Task: estimate the BEEF-vdW result for Li7O6Ta (P1, no. 1) (compare: mixture).
Answer: BEEF-vdW formation energy -2.270 eV per atom, BEEF-vdW ensemble standard deviation of the formation energy 0.268 eV per atom, spread of ΔE = E − E(competing-phase mixture) 7 meV atom⁻¹ and proportion of ensemble members predicting it to be more stable than the competing-phase mixture 3 %